DFT results

Calculations on YCuTe2 in P3m1 with HSE06 hybrid DFT yield a calculated direct gap Eg^dir of 2.13 eV.

Calculations on K4Li3Be3(BF4)F12 in P3 with r2SCAN+rVV10 yield a static εr of 4.4.

Calculations on AgCuS in Cmcm with r2SCAN+rVV10 yield a mh* along the heaviest direction of 2.586 m₀, an energy separation to the next band at the valence band maximum of 0.36 eV and an electron DOS effective mass m*_DOS (limited) of 1.18 m₀.

Calculations on RbLiSn2Te3 in R3m with r2SCAN+rVV10 yield a net magnetization of 0.00 Bohr magnetons per atom.

Calculations on Ni3P in R3 with DFT (PBEsol) yield a volumetric mass density of 8.08 g/cm³ and a density of states at the Fermi level of 0.59 per eV per atom. Measurements on Ni3P (Fe3P type, I-4) find a density of 7.7 g/cm³ (298 K).

Calculations on Ruddlesden–Popper Ba3Zr2O7 with r2SCAN meta-GGA (remark: without LO-TO splitting) yield a highest-frequency Γ mode without LO–TO splitting of 660 cm-1.

Calculations on KPO2F2 in Pnma with r2SCAN meta-GGA yield a ΔHf of -2.70 eV/atom.

Calculations on AgScF6 in P21/c with r2SCAN meta-GGA yield a calculated band gap of 1.09 eV.

With r2SCAN meta-GGA, we obtain for ThPd2B2C in I4/mmm a ΔE vs. competing phases of 81 meV per atom and a density of states at the Fermi level of 0.57 per eV per atom.

With r2SCAN+rVV10, we obtain for Rb2LiSbCl6 in Fm-3m a volumetric mass density of 3.13 g/cm³ and an atomisation energy per atom of 3.20 eV/atom.

Calculations on BiPtSe in P2_13 with r2SCAN meta-GGA yield an α_sol (flat surface) of 48 % and a luminous transmittance in daylight (200 nm film) of 0.0 %.

Calculations on Ca(N3)2 in Ccce (gap: HSE06, wavelength: 546, thickness: 500) with r2SCAN meta-GGA yield a calculated Kane energy at the minimum direct band gap of 0.06 eV.

Calculations on SrPb3GeSe5 in R3m (start: r²SCAN) with G0W0@r2SCAN yield a smallest vertical quasi-particle gap at the G₀W₀ level with an r²SCAN reference of 1.13 eV and an energy difference between the lowest direct and fundamental quasiparticle gaps (G₀W₀, r²SCAN starting point) of 0.00 eV.

With a learned potential, quasi-harmonic to first order, on a structure that the potential relaxed and DFT didn't, we obtain for Hg3Tl4 in I-43d an average linear thermal expansion coefficient at 300 K (machine-learning potential) of 39.1 ppm/K, an average Grüneisen parameter at 300 K from a machine-learning potential of 2.68, a thermal pressure coefficient at 300 K from a machine-learning potential of 4.10 MPa/K, a MLIP-predicted coefficient of thermal expansion αa at 300 K of 39.1 ppm/K, a linear thermal expansivity parallel to b at T = 300 K (machine-learned force field) of 39.1 ppm/K and a thermal expansion coefficient along the c axis at 300 K from a machine-learned potential of 39.1 ppm/K.

With r2SCAN+rVV10, we obtain for MgSe2 in Pnnm a large-polaron mass m_pol (electrons) of 0.492 m₀, a phonon-renormalized hole mass (Fröhlich polaron) of 0.918 m₀, a Fröhlich coupling constant for electrons of 0.72, an Eb of the large electron polaron of 26.8 meV, a Fröhlich coupling constant for holes of 0.97 and a binding energy of the large hole polaron of 35.8 meV.

Calculations on Mg2OsSi in P6_3/mmc with DFT (PBEsol) yield a ρ(300 K) for 8 nm × 8 nm wire of 32.4 μΩ-cm.

With r2SCAN+rVV10, we obtain for TlNdS2 in Fd-3m a wavenumber of the softest optical phonon of 37 cm-1, a wavenumber of the lowest infrared-active vibration of 37 cm-1 and a negative-permittivity bandwidth in the 30–330 cm⁻¹ range of 111 cm-1.

Calculations on NaIrSi in P213 with HSE06 hybrid DFT yield a calculated band gap of 0.00 eV.

With HSE06 hybrid DFT, we obtain for BaCaNCl in R3m a calculated band gap of 2.65 eV.

With TASK, we obtain for wolframite InTaO4 a calculated TASK lowest direct band gap minus fundamental band gap of 0.19 eV.

With r2SCAN+rVV10, from the Fermi surface, we obtain for Na3Hg in P63/mmc a mean free-carrier plasma frequency ωpl of 4.42 eV.

With Boltzmann equation in PET-MAD (on a structure that the potential relaxed and DFT didn't), we obtain for Hf2ZrGeO8 in I-42m (temperature: 300) an orientationally averaged κph at T = 300 K from the BTE with MLIP force constants of 3.10 W m-1 K-1, a maximum directional lattice thermal conductivity κ_lat at T = 300 K (BTE with MLIP force constants) of 3.60 W m-1 K-1, a phonon thermal conductivity κph in the direction where it is lowest, from the Boltzmann equation with an ML potential at 300 K of 2.10 W m-1 K-1, a ratio of maximum to minimum directional lattice thermal conductivity at 300 K from the Boltzmann transport equation with a machine learning interatomic potential of 1.70, an average isotopically pure lattice thermal conductivity at 300 K (BTE, machine-learning potential) of 3.10 W m-1 K-1 and a MLIP-predicted mean relative line width of the phonon modes at 300 K from the Peierls-Boltzmann equation of 3.1 %.

Calculations on CsAg3Te2 in C2/m with HSE06 hybrid DFT yield a calculated band gap of 1.10 eV.

With r2SCAN+rVV10, we obtain for Mg3ZrHg5 in R3m an average volume per atom of 21.6 Å³ per atom.

Calculations on Na5Li4Ta3S12 in I-42m with r2SCAN meta-GGA yield a ΔHf of -1.34 eV/atom.

With HSE06 hybrid DFT, we obtain for ThZnSbP in P3m1 a static εr of 24.7.

With r2SCAN meta-GGA, we obtain for LiNi2Si in Fm-3m a volumetric mass density of 6.13 g/cm³, an atomisation energy per atom of 4.37 eV/atom and a density of states at the Fermi level of 0.54 per eV per atom.

With at 0 K, r2SCAN, we obtain for NaHfReH6 in F-43m a max. clamped EO coefficient rij of 13.08 pm/V, a largest product of refractive index cubed and clamped Pockels coefficient of 269.7 pm/V and a clamped n³r/ε in the optimal direction (ε parallel to the applied field) of 13.47 pm/V.

With HSE06 hybrid DFT, we obtain for KBeAs in C2/m a clamped-ion dielectric permittivity ε(∞) of 5.33, a wavenumber of the lowest optical phonon at the Γ point of 57 cm-1 and a frequency of the highest optical mode at the Γ point (LO–TO splitting included) of 656 cm-1.

With an independent-particle absorption spectrum (r2SCAN, shifted to HSE06's gap), we obtain for Ba3Ga3NbSi2O14 in P321 a birefringence value (Δn) at λ = 589 nm of 0.042, a refractive index at a wavelength of 589 nm of 1.83 and a calculated absorption onset offset E_onset − Eg of 0.10 eV.

With r2SCAN meta-GGA, we obtain for ThGa3 in Pm-3m an average volume per atom of 21.4 Å³ per atom.

With r2SCAN meta-GGA, we obtain for KHoTi2O6 in Pbcm an average volume per atom of 11.5 Å³ per atom.